| compound | space group | case | functional | remark | result |
|---|---|---|---|---|---|
| gold dialuminide | Fm-3m, No. 225 | C1 (fluorite) structure, fully relaxed tensile deformation in the [100] direction | DFT (r2SCAN) | past the first instability in r2SCAN | E_strain at tensile strain ε = 32.5% 366.5 meV per atom; E_strain at tensile strain ε = 35% 415.6 meV per atom; E_strain at tensile strain ε = 37.5% 464.4 meV per atom; E_strain at tensile strain ε = 40% 512.0 meV per atom |
| regular zinc-oxygen bond near the interface of amorphous Al2O3 on amorphous InGaZn4O7 | - | 0.2 Å into the amorphous Al2O3 from interface 1, total charge 0, reaction: among the atoms of Zn-O + HF, a step that breaks Zn-O, O-H, O-Al, Al-O, Al-O, Al-O, Al-O and F-H and forms Ga-O, O-Al, O-Al, O-Al, Al-O, Al-F, Al-O, Al-O, Al-O, Al-F, Al-O and O-H | r2SCAN+rVV10 | one path at one site in one model; an end point may not be fully relaxed; the path dips below its start; the products have a lower arrangement; not checked against measurements | energy of reaction (final minus initial state) -0.49 eV |
| densified form of amorphous SiO2 | - | one N2 molecule, at the migration bottleneck of one glass model, inside a ring with 9 Si and 9 O members, centred 2.12 Å from the nearest atom before gas insertion, tightest contact 2.42 Å from guest N to host O | r2SCAN on r2SCAN+rVV10 geometries | not checked against measurements; the glass is a bond-switching model | activation energy for permeation, from the gas phase to the top of the easiest path through the glass 2.34 eV; bottleneck energy of the easiest diffusion path through the glass, relative to the most stable site 2.01 eV |
| monoclinic hafnium(IV) oxide | P2_1/c, No. 14 | Ti_{Hf}–V_{O} center, charge -1, spin 1/2, on the O site with 3 Hf at a mean 2.08 Å, about C1 symmetry, nucleus: Hf with 7 O at 2.05 to 2.24 Å, 3.55 Å from the atom with the most spin | hybrid DFT (HSE06) | - | spin density integrated over the atom's Voronoi cell 0.002 electrons; d-projected spin magnetization within the atom's PAW sphere 0.002 electrons |
| AlF3/α-AlF3(01-12) with one AlF3 unit added | - | reaction Al* + F* + SiCl4(g) → AlCl* + SiFCl3(g) at the added Al atom (originally bonded to 5 F), 1.92 nm² surface cell | HSE06-D3(BJ)//r2SCAN+rVV10 | not checked against measurements | reaction energy ΔE for taking up the ligand -0.21 eV |
| porous OSG (SiCOH) network of composition Si27C18O45H54 with three Si atoms for every two methyl groups | - | one HCl molecule, TS geometry at one supercell's bottleneck, centred 2.63 Å from the nearest atom of the empty host, with a closest H–O contact of 2.56 Å | r2SCAN+rVV10 | the glass is a bond-switching model; a lower path may be missing | highest harmonic vibrational wavenumber of the guest in the rigid glass 2890 cm^-1; 2nd highest harmonic eigenfrequency of the guest with the glass immobilised 300 cm^-1; 3rd highest harmonic normal-mode frequency of the gas species with the glass network fixed 70 cm^-1; 4th highest guest harmonic frequency in the frozen-host approximation 60 cm^-1; 5th highest guest harmonic frequency in the frozen-host approximation 40 cm^-1 |
| gas-phase dissociative electron attachment e⁻ + Al(CH2tBu)Cl2 → AlCl2⁻ + CH2tBu | - | - | B2GP-PLYP-D3(BJ)//ωB97X-D3(BJ) | not checked against measurements | thermodynamic threshold (T = 0 K) 1.14 eV |
| bare, unpassivated (110) RuAl | - | surface Ru atom (bonded to H, 6 Al and 4 Ru; level with the adsorbate-free surface's top heavy atom; one of 2 alike) beside reacted AsH3 (split into AsH (on Al and Ru) and 2 × H (on Ru)), 1.00 nm⁻² coverage | r2SCAN ΔSCF on r2SCAN+rVV10 geometries | its lab check passed, but had no case like this; other products may be lower | EB(Ru 3d5/2) − EB(substrate Ru 3d5/2) -0.02 eV; initial-state component of the Ru 3d5/2 binding energy shift with respect to the substrate line 0.08 eV; final-state term of ΔEB(Ru 3d5/2) relative to the substrate peak -0.10 eV |